Calculated properties

Ce-doped Pbcn HfO2 (6.25 cat.% Ce), relaxed lattice parameters and positions (zero stress), one Hf30Ce2O64 SQS, no configurational averaging / LDA / shortest edge of the pseudocubic cell 4.934 Å / middle edge of the pseudocubic cell 5.151 Å / longest edge of the pseudocubic cell 5.606 Å
polar orthorhombic HfO2 with Ti substituting for 6.25% of the cations, epitaxially strained to the (111) plane of the polar phase at +3% biaxial strain, in its own lowest-energy orientation, single Hf30Ti2O64 SQS / r²SCAN+rVV10 / mean Bader charge of Ti 2.36 e / mean Bader charge of Hf 2.73 e / mean Bader charge of O -1.36 e
gaseous MoCl2(OEt), name: dichloro(ethoxo)molybdenum / binary-encounter-Bethe (BEB) theory on Hartree-Fock orbitals with an ωB97M-V threshold (remark: not checked against measurements; Hartree-Fock's electronic state may differ from DFT's) / total electron-impact ionization cross section at 70 eV 16.6 Å² / total electron-impact ionization cross section at 100 eV 16.4 Å² / total electron-impact ionization cross section at 200 eV 13.2 Å² / total electron-impact ionization cross section at 500 eV 7.82 Å² / total electron-impact ionization cross section at 1000 eV 4.76 Å²
H2S/m-HfO2(-111) adsorption system, fluorinated surface with 18.3 fluorine atoms/nm², intact molecule, surface coverage 0.76 nm^-2 / r²SCAN+rVV10 in VASP (remark: not checked against measurements; the surface is metastable, as it has a lower form; a bond of the surface opens) / adsorption energy (negative if bound) -0.70 eV
the reaction OSiO* → SiO* + O* on Si-terminated NiSi2(111) / RPBE//rev-vdW-DF2 (remark: not checked against measurements) / reaction energy (each species adsorbed separately) 1.25 eV
a-SiO2 (4.1 Si-CH3/nm²), O atom (in OH; bonded to H, and to C of the surface; donating an H bond to O) of reacted O3 (split into CH3O (with CH3 from the slab, with no bond to the surface) and O2 (on C and Si)), at a coverage of 0.69/nm² / r²SCAN ΔSCF on r²SCAN+rVV10 geometries (remark: not checked against measurements; one small patch, and a learned potential made the glass; other products may be lower) / core-level O 1s binding-energy shift (relative to O bonded to O in gaseous O3) -3.50 eV / initial-state part of the O 1s shift (relative to O bonded to O in gaseous O3) -2.87 eV / final-state (screening) part of the O 1s shift (relative to O bonded to O in gaseous O3) -0.63 eV
B on an interstitial site at the (011) twin boundary in C54-structured TiSi2, 1.13 nm² of boundary area per solute atom, cell axes in order of increasing length a, b, c / RPBE (remark: not checked against measurements) / segregation energy from an interstitial site in bulk TiSi2 (negative if bound) (most stable site) -0.10 eV
HCl on an otherwise clean Nb(110) surface, intact molecule, surface coverage 0.81 nm^-2 / r²SCAN+rVV10 (remark: at best metastable, as a reacted form is lower in r2SCAN+rVV10) / shortest bond from adsorbate Cl to surface Nb 2.75 Å / largest change in Cl-H bond length on adsorption 0.017 Å
zinc blende Zn0.67Mg0.33O with Sr on 8.33% of the cation sites, stress-free, one quasi-random Zn28Mg16Sr4O48 cell / r²SCAN (remark: not checked against measurements) / energy relative to the wurtzite phase 25.9 meV per formula unit
wurtzite ZnO, Pt atom occupying a Zn lattice site, charge +2, spin 1, about C3v symmetry, nucleus: Pt with 5 O at 2.00 to 2.03 Å, part of the defect and with the most spin / PBEsol on HSE06 geometries (remark: transition-metal guests' couplings missed their lab check; the ground state is unsure; much of the isotropic part may be the PAW potential's error; the orbital term is left out, and may be large) / isotropic ¹⁹⁵Pt hyperfine coupling a -722 MHz
reaction Sc(CH3NC(CH3)NCH2)(Me-amd)* → Sc(Me-amd)* + CH3NC(CH3)NCH2* on Al/Sc-terminated Al3Sc(111), Me-amd: N,N'-dimethylacetamidinate / optB88-vdW//rev-vdW-DF2 (remark: this method puts whole depositions too far uphill) / reaction energy (each species adsorbed separately) 0.55 eV
the gas-phase reaction InH2(tBu) → InH + isobutane / r²SCAN-D4//PBE0-D3(BJ) (remark: not checked against measurements) / reaction enthalpy at 298 K -31.7 kJ/mol
hydrogen-passivated (2×1) reconstruction of the germanium (001) surface, outside the reaction site, reaction SiH2Cl2(g) → SiH2Cl* + Cl* (dissociative adsorption) at the two atoms of one dimer (bare Ge and bare Ge), 2.56 nm² slab cell / transition-state theory on HSE06-D3(BJ)//r²SCAN+rVV10 (remark: r2SCAN+rVV10 missed its lab check on barriers) / log10 of the rate of crossing the barrier in s⁻¹ (from the gas at 1 Torr, per free site, 300 °C) 2.4 / log10 of the rate of crossing the barrier in s⁻¹ (from the gas at 1 Torr, per free site, 400 °C) 2.2 / log10 of the rate of crossing the barrier in s⁻¹ (from the gas at 1 Torr, per free site, 500 °C) 2.1 / log10 of the rate constant of crossing the barrier in s⁻¹ (from the adsorbed state, 300 °C) 8.4 / log10 of the rate constant of crossing the barrier in s⁻¹ (from the adsorbed state, 400 °C) 8.9 / log10 of the rate constant of crossing the barrier in s⁻¹ (from the adsorbed state, 500 °C) 9.3
hexagonal PbCdCa in P-62m, after r2SCAN structural relaxation / PBEsol + Boltzmann transport with a constant mean free path (remark: the same calculation in r2SCAN missed its lab check) / apparent carrier density from the size of the mean Hall coefficient at 295 K 0.744 ×10²² cm⁻³ / Hall mobility at 295 K per nm of mean free path 1.98 cm²/(V s)
reaction Ru(C6H6)(chd)* → Ru(cyclo[CCHCHCHCHCH])(chd)* + H* on Ru(0001) precovered with 1.3 chd per nm², 1.59 nm² cell, chd: 1,3-cyclohexadiene / harmonic transition-state theory on optB88-vdW//rev-vdW-DF2 (remark: the same calculation in rev-vdW-DF2 missed its lab check on clean surfaces' barriers; the search may have missed a lower arrangement of the layer; may be too fast, as any rise to the separated fragments isn't counted) / log10 of the forward rate constant in s⁻¹ (200 °C) 7.9 / log10 of the forward rate constant in s⁻¹ (300 °C) 8.8 / log10 of the forward rate constant in s⁻¹ (400 °C) 9.5
cubic InIrLi2 in F-43m / r²SCAN (remark: not checked against measurements) / Fermi surface area summed over both spins 26.5 Å⁻² / mean Fermi velocity 8.91 ×10⁵ m/s / density of states at the Fermi level 0.292 states/(eV atom)
conversion of surface-bound cyclo[C(C)CHCHCHCH] to cyclo[C(C)CCHCHCH] by O adatoms, with OH* as co-product, on Ir(111) / harmonic transition-state theory on r²SCAN+rVV10//rev-vdW-DF2 (remark: the same calculation in rev-vdW-DF2 missed its lab check on barriers) / log10 of the forward rate constant in s⁻¹ (200 °C, per site at unit coverages) -4.8 / log10 of the forward rate constant in s⁻¹ (300 °C, per site at unit coverages) -1.5 / log10 of the forward rate constant in s⁻¹ (400 °C, per site at unit coverages) 0.9 / log10 of the backward rate constant in s⁻¹ (300 °C, per site at unit coverages) 3.1
c-Si, Zn substitutional, charge -2, defect conc. 1E20 cm-3, w/o free-carrier scattering / r²SCAN + T-matrix and Boltzmann transport (remark: this method missed its lab check on dopants that give free carriers) / lattice thermal conductivity at 300 K (with only the defect's mass change) 112 W/(m K) / lattice thermal conductivity at 300 K (with only the defect's force-constant change) 119 W/(m K)
wurtzite GaN alloyed with Zn and Ti at 4.17% and 4.17% of the cation sites, respectively, stress-free, single Ga44Zn2Ti2N48 special quasirandom structure, lowest-barrier path found without constraints for polarization reversal in 48 formula units / HSE06 on r²SCAN+rVV10 geometries (remark: not checked against measurements) / switching barrier 108.6 meV per formula unit
gas-phase silylation Cu(P(CH3)3)(acac) + SiH4 → Cu(P(CH3)3)(SiH3) + Hacac, Hacac: acetylacetone (enol), acac: acetylacetonate / ωB97X-D3(BJ) / Cu-Si distance (new bond in the first product) 2.30 Å / Cu-Si Mayer bond order (new bond in the first product) 0.96 / Hirshfeld charge on the Cu in the first product 0.14 e / H-O distance (new bond in the second product) 1.01 Å / H-O Mayer bond order (new bond in the second product) 0.86
reaction C2H4* → 2 CH2* on Al-terminated θ-CuAl2(001) / harmonic transition-state theory on rev-vdW-DF2 (remark: this method missed its lab check on barriers; the surface itself rearranges) / log10 of the forward rate constant in s⁻¹ (200 °C) -4.4 / log10 of the forward rate constant in s⁻¹ (300 °C) -1.3 / log10 of the forward rate constant in s⁻¹ (400 °C) 0.9 / log10 of the backward rate constant in s⁻¹ (300 °C, per site at unit coverages) -7.7 / log10 of the reaction probability per collision from the gas (300 °C) -7.9
isolated neutral He–Re atom pair, lowest-lying state found, central collision (b = 0), energy in the centre-of-mass frame / scalar-relativistic ωB97M-V (remark: not checked against measurements; lacks spin-orbit coupling, which matters here) / distance of closest approach (at 1 eV) 1.982 Å / distance of closest approach (at 3 eV) 1.542 Å / distance of closest approach (at 10 eV) 1.165 Å / distance of closest approach (at 30 eV) 0.917 Å / distance of closest approach (at 100 eV) 0.667 Å
H-saturated Si0.5Ge0.5(100)-(2×1) with one H per dimerized surface atom, band of the Ge-H stretch of GeH bonded to Ge and two Si (one mode per cell) at the reacting site before the step Si-H* + HfCl4 → Si-HfCl3* + HCl, lateral cell size 1.2 nm² / rev-vdW-DF2 (remark: not checked against measurements; one random arrangement of the alloy) / infrared intensity (per cell, field normal to the surface) 26 km/mol
cubic Mo in Im-3m, Ru substituting for Mo at the unstable stacking fault for 1/2[11-1] slip on (112) / r²SCAN / Bader charge of Ru (on the site nearest the fault plane) -0.84 e / distance from Ru to its nearest atom (on the site nearest the fault plane) 2.609 Å / Bader charge of Ru (far from the fault) -0.86 e / distance from Ru to its nearest atom (far from the fault) 2.744 Å / relaxation volume (far from the fault) -1.8 Å³